With r²SCAN+rVV10, we obtain for a t-HfO2 (100) slab in vacuum (P42/nmc, 8 cation layers) (indexed on a 3.6 × 3.6 × 5.2 Å cell, with 3 × (O added as a peroxide) on each face per 37 Å² cell) (remark: not checked against measurements; it may have no barrier to the lower form; only metastable) a surface energy (mean of both faces, relative to the crystal and free O2 at 0 K) of 2.44 J/m2, a formation energy relative to monoclinic P21/c bulk and gas-phase O2 at 0 K of 826.8 meV per cation, an energy relative to the most stable structure found for this film of 83 meV per cation and an absolute difference in E_vac between the top and bottom surfaces of 0.40 eV.